First-principles data

Compound, System, Theory, Remark, Result
"TaSi2-on-TaSi2(10-12) thermal ALD (Si-terminated starting surface, TaI5 pulse then SiH2Cl2 pulse)", "doses: 10 Pa for 2 s then 100 Pa for 10 s, with 5 s purges", a mean-field microkinetic model on r2SCAN+rVV10//rev-vdW-DF2 (worse than guessing on published processes), "this model missed its lab check; growth from the precursor alone may be false; no growth of TaSi2; that may be false, as this functional puts deposition too far uphill", net Si loading per cycle at T = 100 °C 0.00 atoms/nm²; net Ta loading per cycle at T = 100 °C 0.00 atoms/nm²
thermal atomic layer deposition of WSi2 from WOCl4 followed by Si3H8 on the Si-terminated (112) surface of tetragonal WSi2, "doses: 10 Pa for 2 s then 100 Pa for 10 s, with 5 s purges", a mean-field microkinetic model on optB88-vdW//rev-vdW-DF2 (worse than guessing on published processes), "this model missed its lab check; some by-products' volatility is assumed; saturation is unsure, as dense layers rebuild the surface; no growth of WSi2, with solid SiO2 favoured; that may be false, as this functional puts deposition too far uphill", net Si loading per cycle at T = 200 °C 0.00 atoms/nm²; net W loading per cycle at T = 200 °C 0.00 atoms/nm²; net Si loading per cycle at T = 300 °C 0.00 atoms/nm²; net W loading per cycle at T = 300 °C 0.00 atoms/nm²; net Si loading per cycle at T = 400 °C 0.00 atoms/nm²; net W loading per cycle at T = 400 °C 0.00 atoms/nm²